r2SCAN+rVV10 gives the etch step (*O)3Si(NH2) + HF(g) + NH3(g) → (*O)2SiF(NH2) + *OH + NH3(g) (HF breaking the Si-O back bond, with NH3 as the proton's relay) on α-cristobalite SiO2(101) with 4.9 NH2 per nm² (1.63 nm² cell) (remark: this method missed its lab check on barriers; the surface is metastable, as it has a lower form) an activation energy E$_a$ with respect to the adsorbed reactant state of 0.94 eV, a transition-state energy relative to the separated reactants of -0.43 eV and an E$_a$,rev (from an intermediate) of 0.13 eV.

HSE06 (relaxed in HSE06) predicts that N on O's site in amorphous In-Ga-Zn oxide (In:Ga:Zn = 2:3:1) (at an O site originally bonded to Ga at 1.84 Å, Ga at 1.87 Å, In at 2.07 Å) (remark: a learned potential made the glass; not checked against measurements, and a related check on crystals missed; the RPA puts such levels lower in energy; one site in one model; the glass itself moved as HSE06 relaxed it) has a (-/+) thermodynamic transition level below the conduction band edge of 1.42 eV.

HSE06 on r2SCAN geometries predicts that a Ga atom (bonded to 4 O at 1.83 to 1.92 Å) in a-InGaZnO$_4$ obtained at a quenching rate of 270 K ps⁻¹ (defect-free, quenched sample 1) (remark: such values missed their lab check; a learned potential made the glass) has a quadrupole interaction constant C_Q of the ⁷¹Ga nucleus of 10.8 MHz.

ωB97M-V without VV10//ωB97X-D3(BJ) predicts that gaseous SiCl2(SMe) (name: dichloro(methanethiolato)silicon) has a molecular dipole moment of 2.28 D.

r2SCAN + defect scattering theory predicts that a Cl atom occupying a Si lattice site in hafnium disilicide (HfSi$_2$) (Cmcm) (the 4c Si site whose nearest neighbor is Si at 2.58 Å) (remark: not checked against measurements) has an isotropic average of the dilute-limit defect resistivity per at.% of 46.2 μΩ cm per at.%, a specific residual resistivity along the a axis (dilute limit) of 21.1 μΩ cm per at.%, a dρ_0,b/dc (c → 0) of 105 μΩ cm per at.% and a Δρ$_0$,c per at.% in the dilute limit of 11.9 μΩ cm per at.%.

r2SCAN meta-GGA predicts that Si DB with Si_2O backbonding near the HfSiO$_4$/Si(001) interface (0.6 Å into the Si from interface 2, the lower (001) face of Si against HfSiO4, total charge 0, reaction: Si• + H2 → Si-H + H) (remark: one path at one site in one model; the released atom ends up bonded, not free; the same calculation in HSE06 missed its lab check) has a forward reaction barrier of 0.74 eV, a reverse energy barrier of 1.09 eV and an E$_{FS}$ − E$_{IS}$ of -0.36 eV.

HSEsol gives the H interstitial next to a missing B atom in cubic boron arsenide (F$\bar{4}$3m) (in its lowest form at each charge) (remark: not checked against measurements) a (-/0) thermodynamic transition level above the valence band edge of 0.59 eV, a pressure derivative of the (0/-1) level position above the valence-band maximum of -14 meV/GPa and a pressure coefficient of E$_C$ − ε(0/-1) of 8 meV/GPa.

RPBE at r2SCAN's lattice gives B on Si's site next to Ti on Si's site in beta-Si3N4 (P63/m) (charge -1, Cs symmetry, local vibrational mode: the highest of 3, mostly of atoms other than the defect's B, in a phonon gap) (remark: its lab check passed, but had no case like this) a harmonic vibrational frequency of 795 cm^-1.

HSE06 hybrid DFT gives the N_O defect in a-In-Zn-O (In/Zn = 1/1) (at an O site originally bonded to Zn at 1.95 Å, In at 2.07 Å, Zn at 2.08 Å, In at 2.14 Å) (remark: a learned potential made the glass; not checked against measurements, and a related check on crystals missed; a single hole may be bound too weakly; one site in one model) an effective correlation energy U of 0.04 eV.

r2SCAN + Boltzmann transport with a constant mean free path gives Zr$_5$CdPb$_3$ (P6$_3$/mcm) (r2SCAN structure) (remark: not checked against measurements) a transverse ordinary magnetoresistance Δρ/ρ$_0$ (three-axis mean, B × mean free path = 100 T·nm) of 3.2 %, a transverse ordinary magnetoresistance Δρ/ρ$_0$ (three-axis mean, B × mean free path = 1000 T·nm) of 78 %, a longitudinal orbital MR ratio [ρ(B) − ρ(0)]/ρ(0) at Bℓ = 100 T nm, three-axis mean of 1.9 % and a longitudinal orbital MR ratio [ρ(B) − ρ(0)]/ρ(0) at Bℓ = 1000 T nm, three-axis mean of 29 %.

TASK on r2SCAN geometries gives β-Ga$_2$O$_3$ (C2/m) with substitutional Ge_Ga at a concentration of 3.2×10²¹ cm⁻³ (8.33% of Ga sites) (periodic array of neutral dopants, site beside 4 O, at the undoped r2SCAN lattice, site symmetry m, no spin-orbit coupling) (remark: the same calculation in HSE06 missed its lab check; another form is close in energy, and other methods may prefer it) a Burstein–Moss shift of the undoped host at the same electron concentration in the rigid-band approximation of 1.821 eV, an optical effective mass for the same electron doping modeled by a rigid Fermi-level shift in the undoped host of 0.597 m₀ and an unscreened plasmon energy of the undoped host at matched electron density in the rigid-band approximation (RBA) of 2.71 eV.

rev-vdW-DF2 gives CH$_3$NC(CH$_3$)(O)NCH$_3$_ads on rhodium (111) (remark: this method missed its lab check) a formation energy relative to CH$_4$(g), NH$_3$(g), H$_2$O(g) and H$_2$(g) of 4.16 eV.